Computed values

[PET-OMAD-S (machine-learned potential)] Ti4AuSnC2 (space group P-6m2): minimum optical phonon frequency ω_min at the Γ point (imaginary modes negative) = 62.52 cm-1